Computed values

hybrid DFT (HSE06) predicts that TlBeGaCl<sub>4</sub> [P2<sub>1</sub>/m] has a computed band gap of 3.92 eV.
GW (G0W0 from r2SCAN) gives Na<sub>5</sub>Zr<sub>2</sub>F<sub>13</sub> [C2/m] a computed band gap of 11.31 eV.